Computed values

crystal, space group, system, method, DOS within ~0.4 eV of E_F [states/eV per atom]
Ca2Ni2Zn, Immm, "neutral Ca-on-Zn antisite, 40-atom cell", rev-vdW-DF2, 0.523
Sr3PtIn3Sn2, P-62m, -, r2SCAN, 0.414